Computed values

rev-vdW-DF2 run on reaction NbCp(CO)2* → Nb(CO)2* + (Cp)* on Si-terminated NbSi2(10-12) (remark: a much lower path may exist; DFT didn't follow the whole path) finished: TS Nb···C distance (bond cleavage) = 2.68 Å, TS imaginary mode frequency with a frozen slab (absolute value) = 47 cm-1, net atomic Bader charges summed over the adsorbate in the transition state = -0.20 e, ZPE correction to Ea,fwd = -0.07 eV